MgO, magnesium vacancy adjacent to a sodium atom occupying a magnesium lattice site (VMg–NaMg), charge -1, spin 1, about C2v symmetry, nucleus: Na with 6 O at 2.21 to 2.25 Å, part of the defect, 2.25 Å from the atom with the most spin; DD-PBE0 on HSE06 geometries; sodium-23 electric quadrupole coupling constant eQV_zz/h: -2.42 MHz; Voronoi spin population of the atom: 0.000 electrons
gaseous TaCl4(NiPr2), name: tetrachloro(diisopropylamido)tantalum; binary-encounter-Bethe (BEB) theory on G0W0 levels//ωB97X-D3(BJ) (remark: not checked against measurements); total EI cross section (70 eV): 37.7 Å²; total EI cross section (100 eV): 36.4 Å²; total EI cross section (200 eV): 28.4 Å²; total EI cross section (500 eV): 16.4 Å²; total EI cross section (1000 eV): 9.90 Å²
N2 adsorption on chlorinated rutile-phase TiO2(110) (2.6 Cl_t and 2.6 Cl_br per nm²), coverage 0.87 per nm², intact; RPBE-D3//r²SCAN+rVV10 (remark: not checked against measurements; depends on the slab's thickness); Ead (negative values indicate attraction to the surface): -0.27 eV
ordered Hf0.5Zr0.5O2 [Pc, No. 7], nitrogen atom occupying an oxygen lattice site adjacent to a nitrogen atom occupying an oxygen lattice site (NO–NO), polar orthorhombic phase, Hf and Zr in alternate (001) planes, charge +3, spin 1/2, on the O site with 2 Hf and 1 Zr at a mean 2.11 Å and the O site with 2 Hf and 2 Zr at a mean 2.19 Å, about C1 symmetry, nucleus: N with 1 N at 1.17 Å, 2 Hf at 2.26 to 2.70 Å and 1 Zr at 2.42 Å, part of the defect and with the most spin; PBEsol on HSE06 geometries; a_iso(¹⁴N): 3.33 MHz; ¹⁴N anisotropic hyperfine constant b (A∥ = a + 2b): 21.4 MHz; quadrupolar coupling constant CQ for nitrogen-14: 3.22 MHz; Voronoi spin population of the atom: 0.407 electrons
S(O)2(OH)(OOH) + Ge(OH)3(SiH3) → H2SO4 + Ge(OH)3(OSiH3) (in water), undissociated molecules at 1 mol/L in pure water, no explicit solvent; ωB97M-V/C-PCM//B3LYP-D4 (remark: checked against only a few measurements); Gibbs free energy of reaction at 25 °C: -469.0 kJ/mol
zircon-type ZrSiO4, lanthanum atom occupying a zirconium lattice site adjacent to a lanthanum atom occupying a zirconium lattice site (LaZr–LaZr), charge +2, spin 2, about C2 symmetry, nucleus: Si with 4 O at 1.60 to 1.65 Å, 1.65 Å from the atom with the most spin, mean of 2 alike; hybrid DFT (HSE06) (remark: the defect's images may have set the spin's place; the isotropic part lacks core polarization); weakest principal silicon-29 hyperfine coupling: 6.25 MHz; ²⁹Si principal hyperfine coupling constant (intermediate in magnitude): 6.88 MHz; ²⁹Si HF tensor principal value Aii (largest in magnitude): 7.26 MHz
bare (0001) surface of α-Al2O3, surface O atom (bonded to 3 Al, and to Ti of the adsorbate; 0.1 Å below the adsorbate-free surface's top heavy atom; O-Al 1.83 to 2.07 Å, O-adsorbate Ti 1.97 Å; one of 2 alike) beside intact adsorbed TiBr4, coverage 0.73 per nm²; HSE06 ΔSCF on r²SCAN+rVV10 geometries (remark: its lab check passed, but had no case like this; partly dissociated, with a bond stretched by over 18%); O 1s core ionization energy (relative to the vacuum level of the surface with no adsorbate, calibrated using one experimental peak): 536.30 eV; XPS chemical shift of O 1s from the substrate component: 1.07 eV
diffusion of the interstitial O along the coincidence interface of tetragonal MoSi2(110) with N-terminated wurtzite AlN(000-1), matched at 4:9 surface cells, rotated by 0.1°, AlN strained by -2.8% and -3.1%; DFT (r2SCAN) (remark: this method missed its lab check; an idealized interface); activation energy for migration along [-111]: 1.40 eV; migration energy in the plane, orthogonal to [-111]: 1.40 eV; lowest-direction migration energy relative to bulk: 0.54 eV; migration barrier in the easiest direction minus the bulk's, plus the segregation energy: -4.01 eV
W_Ga with added H near the a-Al2O3/a-InGa3Zn2O8 interface, 6.4 Å into the amorphous InGa3Zn2O8 from interface 1; TASK (remark: one site in one model; shallow levels aren't counted; includes a wider rearrangement of the stack); stable charge state at the VBM of amorphous InGa3Zn2O8: 4 e; q(EF = E_CBM), a-InGa3Zn2O8: 3 e
the reaction Ru(C6H6)(chd)* → Ru(chd)* + C6H6* on Al-terminated RuAl(100) precovered with 14.9 Al per nm², 1.61 nm² cell, chd: 1,3-cyclohexadiene; rev-vdW-DF2 (remark: this method missed its lab check on clean surfaces' barriers; the barrier may be too high, as the path starts above the reactants' lowest state; the layer is metastable; DFT didn't follow the whole path); activation energy from the adsorbed reactant: 1.60 eV; apparent activation barrier, referenced to the gas-phase reactant: 0.77 eV
gaseous CF3COMe, name: 1,1,1-trifluoroacetone; G0W0@ωB97X-D3(BJ)//ωB97X-D3(BJ); binding energy of occupied level 1 counted down from the HOMO, degenerate levels counted once: 11.1 eV; binding energy of occupied level 2 counted down from the HOMO, degenerate levels counted once: 14.1 eV; binding energy of occupied level 3 counted down from the HOMO, degenerate levels counted once: 14.7 eV; binding energy of occupied level 4 counted down from the HOMO, degenerate levels counted once: 15.7 eV; binding energy of occupied level 5 counted down from the HOMO, degenerate levels counted once: 16.0 eV; binding energy of occupied level 6 counted down from the HOMO, degenerate levels counted once: 16.2 eV
AlHMe2 adsorbed on bare monoclinic HfO2(-111), coverage 0.76 per nm², intact; HSE06-D3//r²SCAN+rVV10 (remark: not checked against measurements; counts from the monomer, though the vapour can be largely dimers); Ead (negative values indicate attraction to the surface): -2.91 eV
amorphous GaZnO_x (Ga/Zn = 5/1), nearest metal to an H on metal at an O vacancy holding one H (charge -1; with two electrons trapped on metals); LAK on r²SCAN geometries (remark: such values missed their lab check; a learned potential made the glass); mean absolute ⁶⁷Zn quadrupolar coupling constant C_Q over 4 sites where that atom is Zn: 22.4 MHz; smallest absolute ⁶⁷Zn quadrupole coupling constant C_Q among 4 sites occupied by Zn: 13.7 MHz; largest absolute ⁶⁷Zn NQCC (C_Q) of 4 sites with Zn in that position: 29.4 MHz; 1σ spread in the magnitude of C_Q(⁶⁷Zn) across 4 Zn sites: 7.1 MHz
beryllium in place of an tantalum atom in amorphous Ta75Si25, mean over sites; PBEsol on r²SCAN geometries (remark: not checked against measurements; a learned potential made the glass); substitutional formation energy referenced to bulk Be and bulk Ta: 0.40 eV
bare Cu2O(111), recoil ejection of Cu from the surface, kick along the outward normal to the Cu atom, which has 1 Cu-O bond to the surface and lies 1.23 Å below the highest atom, 1.24 nm² cell at 0 K, one trajectory after a recoil of 4.418 eV; r²SCAN molecular dynamics (remark: may be off, as the trajectory didn't conserve energy well); attractive force drawing Cu back to the surface after 138.57 fs: 0.60 eV/Å; attractive force drawing Cu back to the surface after 174.57 fs: 0.27 eV/Å; attractive force drawing Cu back to the surface after 219.57 fs: 0.10 eV/Å
a-InGaZnO4 dosed with 6.0 HCl per nm², starting from the bare surface, recoil ejection of GaCl from the surface, kick along the outward normal to the group GaCl as a whole with ligands that it shared with its neighbours, which has 4 Ga-O and 1 Cl-Zn bonds to the surface and whose Ga lies 3.52 Å below the highest atom, 1.16 nm² cell at 0 K, one trajectory after a recoil of 14.28 eV, the departing fragment being the kicked atoms with any ligands that hung on them, less any that have broken away; r²SCAN molecular dynamics (remark: may be off, as the trajectory didn't conserve energy well; a learned potential made the glass); sphere-integrated spin magnetization of the escaping fragment at 10.3 fs: 0.00 Bohr magnetons; sphere-integrated spin magnetization of the escaping fragment at 20.8 fs: 0.00 Bohr magnetons; sphere-integrated spin magnetization of the escaping fragment at 32.8 fs: 0.00 Bohr magnetons; sphere-integrated spin magnetization of the escaping fragment at 47.8 fs: 0.00 Bohr magnetons; sphere-integrated spin magnetization of the escaping fragment at 64.3 fs: 0.00 Bohr magnetons; sphere-integrated spin magnetization of the escaping fragment at 83.8 fs: 0.00 Bohr magnetons
amorphous InZnO_x (In/Zn = 1/3), Zn atom (bonded to 4 O; 3.71 Å from the defect) at an O vacancy holding one H (charge +1; as H on metal; the missing O was bonded to 1 In and 3 Zn; nearest metals Zn at 1.8 Å, In at 2.1 Å, Zn at 2.5 Å, Zn at 2.6 Å and Zn at 2.9 Å); DFT (r2SCAN) (remark: not checked against measurements; a learned potential made the glass; without the cell's charged background, about 0.2 eV higher per unit of positive charge; with the core hole its sign may differ); initial-state chemical shift of the Zn 1s binding energy from its mean in the defect-free film: -0.28 eV; ΔEB(Zn 1s, initial state) with respect to the same site in the defect-free cell: 0.05 eV
amorphous HfO2 on amorphous SiO2, added O atom (bonded to 1 O at 1.32 Å and 1 Hf at 2.42 Å with an angle of 70°; 0.6 Å into the amorphous HfO2 from the interface) at interstitial O (charge +1; spin moment 1 μB; 0.6 Å into the amorphous HfO2 from the interface) in a stack; hybrid DFT (HSE06) (remark: one small model of the interface; a lower structure may be missing); O IAO charge (ground state): -0.11 e
substitutional Ga replacing one N atom in the outermost plane of the N-terminated ε-TaN(10-11) surface, Ga relaxes off the site; r²SCAN+rVV10 on rescaled rev-vdW-DF2 geometries (remark: the same calculation in rev-vdW-DF2 missed its lab check on pure metals; metastable, as the impurity lies lower away from the site); substitution energy of Ga for N, Ga from gaseous GaH3 minus 3/2 H2, N returned to gaseous NH3 minus 3/2 H2: 0.45 eV; ΔE_seg (this site minus the equivalent site at 4.8 Å depth): -5.37 eV
Pt(CH3)2(CO)2* → Pt(CH3)2(CO)* + CO* on Pt(111); r²SCAN+rVV10//rev-vdW-DF2 (remark: the same calculation in rev-vdW-DF2 missed its lab check); activation energy from the adsorbed reactant: 0.07 eV; apparent activation barrier, referenced to the gas-phase reactant: -3.16 eV
a-In-Ga-Zn-O (In:Ga:Zn = 5:1:3) containing an Cl_i defect, at a site where it rests at charge -1 as a chloride ion, with Cl bonded to In at 2.75 Å, In at 2.77 Å, In at 2.81 Å, Fermi level at the conduction band minimum, against ½Cl2; hybrid DFT (HSE06) (remark: a learned potential made the glass; not checked against measurements; one site in one model; includes a lasting rearrangement of the glass); formation energy in charge state -1: -1.37 eV
β-Si3N4, cadmium atom occupying a silicon lattice site (CdSi), charge 0, spin 1, about Cs symmetry, nucleus: N with 2 Si at 1.73 Å and 1 Cd at 2.10 Å, with the most spin; r²SCAN on HSE06 geometries; quadrupolar coupling constant CQ for nitrogen-14: 4.17 MHz; Voronoi spin population of the atom: 0.685 electrons
a-In-Ga-Zn-O (In:Ga:Zn = 3:1:1) containing an O_i defect, at a site where it rests at charge 0 as a peroxide ion, with O bonded to In at 2.23 Å, In at 2.26 Å, and O bonded to In at 2.08 Å, Ga at 2.14 Å, Fermi level at the conduction band minimum, against ½O2; hybrid DFT (HSE06) (remark: a learned potential made the glass; not checked against measurements, and a related check on crystals missed; a single hole may be bound too weakly; one site in one model; includes a lasting rearrangement of the glass); formation energy in charge state -1: 0.68 eV
bilayer of H-MoSeTe (Se-Mo-Te from the bottom) on H-MoSeTe (Te-Mo-Se from the bottom) in AbA BcB stacking, sites lettered from the bottom, anions in capitals; DFT (LDA) (remark: not checked against measurements); vacuum-aligned VBM (upper-side vacuum): -4.303 eV; conduction band edge Ec relative to the vacuum level on the upper side: -3.848 eV
the product complex of the gas-phase ligand exchange Ru(Me-amd)2(CO)2 + SiH(CH3)3 → RuH(Me-amd)(CO)2 + Si(CH3)3(N(C(CH3)(NCH3))(CH3)), singlet; Me-amd: N,N'-dimethylacetamidinate; r²SCAN-D4//ωB97X-D3(BJ) (remark: not checked against measurements); enthalpy change from the free reactants at 298 K: -60.1 kJ/mol
SiClI3(ads) → SiI3(ads) + Cl(ads) on hexagonal MoSi2(10-11) (Si termination); harmonic transition-state theory on RPBE//rev-vdW-DF2 (remark: the surface itself rearranges; the reactant is unbound in this method, so this means little); log10 kf(200 °C) in s⁻¹: 2.1; log10 kf(300 °C) in s⁻¹: 4.0; log10 kf(400 °C) in s⁻¹: 5.4
HfO2 on (001) silicon, O atom (bonded to 3 Hf at 2.02 to 2.07 Å; 3.2 Å from the defect's centre; 3.6 Å into the amorphous HfO2 from the interface) at a Si dangling bond (backed by two Si and one O) with added NH2 (charge 0; 0.4 Å into the amorphous HfO2 from the interface) in a stack; r²SCAN ΔSCF on HSE06 geometries (remark: atoms' shifts narrowly missed their lab check; one small model of the interface); O 1s chemical shift from the average binding energy in the bulk-like region of the amorphous HfO2 in the absence of the defect: -0.45 eV
isolated Ti(ads) on biaxially strained Mo(110) (ε = −1.5%, compressive); RPBE (remark: the same calculation in r2SCAN+rVV10 missed its lab check on metal adatoms); energy of adsorption from the free atom (negative for stable adsorption): -4.666 eV
h-BN [P63/mmc], Mg on B's site next to interstitial H, at the measured lattice, charge +1, spin 1/2, about C1 symmetry, nucleus: B with 3 N at 1.44 Å, 1.44 Å from the atom with the most spin; hybrid DFT (HSE06) (remark: in a test radical the isotropic part was over 25% off the all-electron value); boron-11 hyperfine tensor eigenvalue closest to zero: -11.4 MHz; intermediate-magnitude principal value of the ¹¹B hyperfine tensor: -19.9 MHz; largest-magnitude principal value of the ¹¹B hyperfine tensor: -22.8 MHz; core-polarization correction to the ¹¹B Fermi-contact hyperfine coupling: 1.24 MHz
layered hexagonal (held flat) ZnO with Na on 8.33% of the cation sites and Y on 8.33% of the cation sites, stress-free, one quasi-random Zn40Na4Y4O48 cell; HSE06 on r²SCAN+rVV10 geometries (remark: not checked against measurements); energy relative to the wurtzite-type (B4) structure: 81.0 meV per formula unit
N vacancy with added F near the Si2N2O/Si(001) interface, 0.2 Å into the Si from interface 1; hybrid DFT (HSE06) (remark: one site in one model; the defect moves or rebonds away from this site; not checked against measurements); energy required to remove the F atom to a free neutral atom at fixed defect charge +1: 4.45 eV; binding energy relative to an isolated F atom with the Fermi level at the Si valence band maximum (positive = bound): 4.55 eV; binding energy Eb with respect to a free F atom (EF at Si mid-gap, Eb > 0 if bound): 5.01 eV
TiSi2 [Fddd], free-standing 1.24 nm thick (111) film, with a the shortest axis and c the longest, 20 atomic layers, both faces Si-terminated and cut 0.28 Å above the next Si layer, with 4.4 O atoms/nm² adsorbed in an ordered layer on the top face, 300 K, current along [1-10]; PBEsol on rescaled r²SCAN geometries (remark: not checked against measurements; partly reconstructed from the ideal cut); ballistic conductance per unit width at E − EF = -0.2 eV: 7.25 G₀/nm; ballistic conductance per unit width at E − EF = -0.1 eV: 6.65 G₀/nm; ballistic conductance per unit width at E − EF = +0.1 eV: 5.94 G₀/nm; ballistic conductance per unit width at E − EF = +0.2 eV: 5.09 G₀/nm